| Compound | Symmetry | System | Method | Remark | Result |
|---|---|---|---|---|---|
| low-density a-InGaZnO4 (ρ = 5.24 g/cm³) | - | Ga atom (bonded to 4 O; 3.24 Å from the defect) at an O vacancy holding two H (charge +2; as one H on metal and a hydroxyl; the missing O was bonded to 2 In and 1 Ga; nearest metals Ga at 1.8 Å, In at 2.3 Å, In at 2.4 Å, Ga at 3.2 Å and In at 3.4 Å) | r2SCAN meta-GGA | not checked against measurements; a learned potential made the glass; without the cell's charged background, about 0.2 eV higher per unit of positive charge; with the core hole its sign may differ | initial-state ΔBE(Ga 1s) vs. the Ga mean in the defect-free film 0.36 eV; initial-state Ga 1s core-level binding energy shift relative to the same atom in the defect-free structure 0.45 eV |
| amorphous InGaZnO_x (In/Ga/Zn molar ratio 5/1/6) | - | O atom (bonded to 3 In and 1 Ga; 3.31 Å from the defect) at an O vacancy (charge 0; the missing O was bonded to 2 In and 2 Zn; nearest metals In at 1.6 Å, Zn at 1.8 Å, Zn at 2.1 Å, In at 2.3 Å and Ga at 3.7 Å) | r2SCAN meta-GGA | not checked against measurements; a learned potential made the glass; with the core hole its sign may differ | initial-state ΔBE(O 1s) vs. the O mean in the defect-free film 0.69 eV; initial-state O 1s core-level binding energy shift relative to the same atom in the defect-free structure 0.25 eV |
| SiH2(NHtBu)2 adsorbed on bare Mo(110) | - | molecular adsorption, coverage 0.65 nm⁻² | r²SCAN+rVV10 | at best metastable, as a reacted form is lower in r2SCAN+rVV10 | E_def(surface) 0.32 eV; ΔE_def of the adsorbate 2.19 eV; interaction energy of the deformed adsorbate and surface -6.28 eV; E_ads,nl (nonlocal dispersion part of the adsorption energy) -1.01 eV |
| α-cristobalite SiO2(101) with 4.9 single silanols per nm² | - | Si atom (in C2H8NSi; bonded to 2 H and N, and to O of the surface) of the adsorbed product of the step O-SiH2(NEt2)* → O-SiH2(NHEt)* + CH2=CH2 (earlier: SiH2(NEt2)2 binds at O-H and loses NEt2 as HNEt2), coverage 0.61 per nm² | HSE06 ΔSCF on r²SCAN+rVV10 geometries | its lab check passed, but had no case like this; the product may have lower forms | Si 2p3/2 binding energy (referenced to the vacuum level of the adsorbate-free surface, calibrated to one measured line) 107.52 eV; ΔBE(Si 2p3/2) vs. the substrate peak -1.17 eV |
| Ge(100)-(2×1), with one H on each dimer atom | - | band of the antisymmetric N-C stretch of CH3 bonded to N (mixed with the skeletal bend at Ge bonded to three Ge and N; rock of CH3 bonded to N; one mode per cell) at the reacting site after the step Ge-H* + SiMe3(NMe2) → Ge-NMe2* + SiHMe3, 1.3 nm² cell | rev-vdW-DF2 | not checked against measurements; the product may have lower forms | IR intensity per cell with the field normal to the surface 2.8 km/mol |
| C adatom on W(100) | - | - | r²SCAN+rVV10 | this method missed its lab check on barriers; the slab's magnetism may be an artefact | ΔE_hop, easy direction 1.864 eV; second-lowest directional hopping barrier for surface diffusion 1.947 eV |
| clean TiN(100) | - | reaction [C5H7O2]* + Hf(NMe2)4 → NMe2* + [C5H7O2]Hf(NMe2)3* (Hf(NMe2)4 = tetrakis(dimethylamido)hafnium) at a full inhibitor layer of acetylacetone (enol) (bound by Hacac → C5H7O2* + ½ H2; 3.4 per nm²), less one molecule per cell,, simulation cell cross-section 1.78 nm² | r²SCAN+rVV10 | not checked against measurements | saddle-point energy relative to the isolated reactants 0.61 eV; activation barrier relative to the adsorbed state 1.41 eV |
| bare amorphous HfO2 | - | recoil ejection of O from the surface, outermost O atom with 2 O-Hf bonds to the surface, recoil along the outward surface normal, 1.19 nm² cell, 0 K | r²SCAN+rVV10 on r²SCAN geometries | not checked against measurements; a learned potential made the glass | energy cost of removing a neutral oxygen atom with all atomic positions fixed 9.62 eV |
| amorphous InGaZnO_x (In/Ga/Zn molar ratio 4/2/3) | - | H atom (neighbours In at 1.89 Å (which has 4 O), In at 1.90 Å (5 O); nearest O at 2.60 and 2.81 Å) at an O vacancy holding one H (charge +1; as H on metal; the missing O was bonded to 3 In and 1 Zn; nearest metals In at 2.1 Å, In at 2.3 Å, Zn at 2.4 Å, In at 2.7 Å and Zn at 3.1 Å) | LAK on r²SCAN geometries | such values missed their lab check, which had only other elements; a learned potential made the glass | NQCC C_Q for ²H 0.071 MHz; electric field gradient asymmetry parameter 0.09 |
| an isolated pair of neutral Co and Sb atoms | - | lowest electronic state found, spin-unrestricted | scalar-relativistic r²SCAN | - | 2M_S at R = 1.3 Å 2; 2M_S at R = 1.4 Å 2; 2M_S at R = 1.5 Å 0.00; 2M_S at R = 1.6 Å 2; 2M_S at R = 2.2 Å 4 |
| amorphous In-Zn oxide (In:Zn = 1:3) | - | O atom (of a hydroxyl; neighbours Zn at 1.97 Å (which has 4 O), Zn at 2.07 Å (4 O), Zn at 2.15 Å (4 O); H at 1.006 Å; 1.01 Å from the defect) at interstitial H (charge +1; as a hydroxyl; nearest metals Zn at 2.4 Å, Zn at 2.5 Å, Zn at 2.6 Å, In at 2.7 Å and Zn at 2.8 Å) | r²SCAN with a full core hole | such values missed their lab check; a learned potential made the glass; includes a lasting rearrangement of the glass | O K-edge onset energy relative to that of the same atom in the defect-free cell 1.74 eV; centre-of-gravity shift of the O K-edge absorption spectrum with respect to the same atom in the defect-free cell 0.81 eV |
| 4H-SiC | P63mc | vacancy of C next to a vacancy of C, on the quasi-cubic site of C and the quasi-cubic site of C, net spin 1 μB at charge +1 and 0 μB at charge 0 | r2SCAN meta-GGA | such values missed their lab check | reorganization energy in charge state +1, from the optimized geometry of charge state 0 0.45 eV; S (q = +1, from the q = 0 geometry) 8.9; effective phonon energy ħΩ in charge state +1, along the +1/0 configuration coordinate 44 meV; reorganization energy in charge state 0, from the optimized geometry of charge state +1 0.48 eV; S (q = 0, from the q = +1 geometry) 8.6; effective phonon energy ħΩ in charge state 0, along the +1/0 configuration coordinate 49 meV |
| LuAl | Pbcm | r2SCAN cell and atomic positions, with b > a > c | HSE06 hybrid DFT | - | resistivity–mean free path product for transport along a, constant-λ approximation 34.2 ×10⁻¹⁶ Ω m²; ρ₀λ product along b (constant mean free path approximation) 29.4 ×10⁻¹⁶ Ω m²; resistivity–mean free path product for transport along c, constant-λ approximation 16.7 ×10⁻¹⁶ Ω m²; ρ×λ figure of merit (constant mean free path, from the isotropic average of the conductivity tensor) 24.4 ×10⁻¹⁶ Ω m² |
| the gas-phase oxidative addition Rh(CH2CHCH2)(CO) + NH3 → RhH(CH2CHCH2)(NH2)(CO) | - | - | PBE0-D3(BJ)//ωB97X-D3(BJ) | the same calculation in ωB97M-V missed its lab check on activation energies | H(TS) − H(separated reactants) at 298 K on the singlet (S = 0) surface 23.4 kJ/mol |
| amorphous InGaZnO_x (In/Ga/Zn molar ratio 2/1/1) | - | O atom (bonded to 3 In and 1 Ga; 3.45 Å from the defect) at interstitial H (charge -1; as H on metal; nearest metals In at 1.8 Å, Zn at 2.0 Å, In at 2.8 Å, In at 2.9 Å and Ga at 2.9 Å) | LAK on r²SCAN geometries | such values missed their lab check; a learned potential made the glass; usually not the lowest form at this charge | nuclear quadrupole coupling constant C_Q of ¹⁷O 3.92 MHz |
| (0001)-oriented β-Si3N4 with surface concentrations of 6.0 × 10¹⁴ NH2/cm² and 6.0 × 10¹⁴ NH/cm² | - | W atom (in F4H2NW; bonded to 4 F and N, and to N of the surface) of the adsorbed product of the step N-WF5* + NH3 → N-WF4(NH2)* + HF (earlier: WF6 binds at N-H and loses F as HF), coverage 0.67 × 10¹⁴ cm⁻² | r²SCAN ΔSCF on r²SCAN+rVV10 geometries | its lab check passed, but had no case like this; its calibration, in a metal, may not carry over; the product may have lower forms; less sure, as electrons probably drifted into a level that the hole pulls down; functionals disagree widely; less sure for a transition metal in a compound | W 4f7/2 binding energy (referenced to the vacuum level of the adsorbate-free surface, calibrated to one measured line) 38.67 eV |
| Si-I | - | point defect Y_i, charge +2, spin 1/2, about C3v symmetry, nucleus: Si with 4 Si at 2.31 to 2.35 Å, 4.86 Å from the atom with the most spin | r²SCAN on HSE06 geometries | the isotropic part lacks core polarization | ²⁹Si a_iso -13.7 MHz; anisotropic ²⁹Si hyperfine constant b (A∥ = a + 2b) 0.11 MHz |
| CH3CH2OH* + Cl* → CH3CH2O* + HCl* step on the (111) surface of Cu | - | - | harmonic transition-state theory on RPBE//rev-vdW-DF2 | a lower minimum lies just before the saddle | log10 of the forward rate coefficient in s⁻¹ per surface site at 200 °C, for unit coverages of the reactants 1.6; log10 of the forward rate coefficient in s⁻¹ per surface site at 300 °C, for unit coverages of the reactants 3.6; log10 of the forward rate coefficient in s⁻¹ per surface site at 400 °C, for unit coverages of the reactants 5.0 |
| Ga-Gd co-doped wurtzite AlN with 16.7% Ga and 16.7% Gd on the cation sites | - | fully relaxed Al32Ga8Gd8N48 supercell, one special quasi-random structure | r²SCAN+rVV10 | this method missed its lab check | k_t^2 6.7 % |
| In-Gd co-doped wurtzite AlN with 12.5% In and 12.5% Gd on the cation sites | - | fully relaxed Al36In6Gd6N48 supercell, one special quasi-random structure | HSE06 hybrid DFT | the same calculation in r2SCAN+rVV10 missed its lab check | ε_∞ perpendicular to c 4.79; high-frequency dielectric constant parallel to the c axis 4.95 |
| gas-phase reaction between IrCl3 and CH3 yielding IrCl2 and CH3Cl by abstraction | - | - | ωB97X-D3(BJ) | - | activation entropy at 298 K and 1 bar (from separated reactants, quartet path) -142.6 J/(mol K); zero-point contribution to the activation enthalpy (from separated reactants, quartet path) 12.1 kJ/mol |
| two-atom system of uncharged Ar and Ba in free space | - | energies in the center-of-mass system, collision at zero impact parameter, lowest state found | scalar-relativistic LDA | not checked against measurements | turning-point distance for a collision energy of 1000 eV 0.598 angstrom; turning-point distance for a collision energy of 3000 eV 0.4081 angstrom |
| gas-phase dissociative ionization e⁻ + MgEt(OH) → MgEt + OH⁺ + 2 e⁻ | - | - | CCSD(T)//ωB97X-D3(BJ) | not checked against measurements | thermochemical threshold E_th(0 K) 17.74 eV |
| F_i defect in amorphous In-Ga oxide, cation ratio In:Ga = 2:1 | - | q = -1, Ga–F–In bridging fluoride, 1.98 Å to Ga and 2.25 Å to In | r2SCAN meta-GGA | a learned potential made the glass | maximum harmonic wavenumber ν̃_max of the defect atoms, host held fixed 370 1/cm; net atomic charge of that F from Bader analysis -0.80 e |